First-principles data

| compound | symmetry | case | functional | E_strained − E_unstrained [meV/atom] | average in-plane normal stress (+ tensile, − compressive) [GPa] |
|---|---|---|---|---|---|
| Na2SO | P31m, trigonal | (0001)-plane biaxial strain: +2%, cell clamped out of plane | PBE | 2.813 | 1.329 |
| Sr3Ru2O7 | I4/mmm, tetragonal | (100)-plane biaxial strain: -2.25%, cell clamped out of plane | PET-OMat-S (machine-learned potential) | 14.38 | -8.098 |
| InGa3AlP5 | R3m, rhombohedral | (0001)-plane biaxial strain: +2.25%, cell clamped out of plane | PET-OMat-S (machine-learned potential) | 11.66 | 3.590 |
| NiTa2O6 | P-1, triclinic | +2% equibiaxial strain in (001) | PET-OMat-S (machine-learned potential) | 4.327 | 2.471 |